First-principles data

* Cu interstitial near the amorphous SiO<sub>2</sub>/amorphous InGaZnO<sub>4</sub> interface, 0.2 Å from interface 2 in a-InGaZnO<sub>4</sub>, bonded to 4 O for q = +3 and to 2 O for q = +1: HISS (remark: one site in one model; the glass itself may hold the carrier; not converged with the cell's size) transition level above valence band of amorphous InGaZnO4 (+2/+1) 2.65 eV